First-principles data

Crystal	System	Functional	Remark	Calculated mean energy of the lowest minority-spin impurity band in the gap (above the valence band edge) [eV]	Calculated bottom of the lowest minority-spin impurity band in the gap (above the valence band edge) [eV]	Calculated top of the lowest minority-spin impurity band in the gap (above the valence band edge) [eV]	Electron filling of the lowest-energy minority-spin impurity band in the bandgap [%]	Share on Bi of the lowest minority-spin impurity band in the gap [%]	Lowest minority-spin in-gap IB weight on Bi's neighbors [%]
4H-SiC (P63mc) doped with bismuth to 1.3×10²¹ cm⁻³ (2.78% of the carbon sites)	uncharged dopants in a regular array, each on a hexagonal site next to 4 silicon atoms, r2SCAN lattice as before doping, 3m symmetry at the dopant, SOC ignored	HSE06 on r²SCAN geometries	not checked against measurements; another form is close in energy, and other methods may prefer it; dopant states pin the Fermi level, so the carrier count is an estimate; the valence band edge is ill-defined	0.32	0.11	0.99	100	29	15